{"formula": "reaction Mo(PhMe)* → Mo(cyclo[C(CH2)CHCHCHCHCH])* + H* on Mo(110)", "xc": "RPBE//rev-vdW-DF2", "remark": "this method puts whole depositions too far uphill", "ΔE_rxn (species adsorbed separately) [eV]": -0.58}
{"formula": "the reaction Ru(Cp)* + O* → Ru* + cyclo[CH(O)CHCHCHCH]* on Ru(0001)", "xc": "optB88-vdW//rev-vdW-DF2", "remark": "this method puts whole depositions too far uphill", "ΔE_rxn (species adsorbed separately) [eV]": 1.54}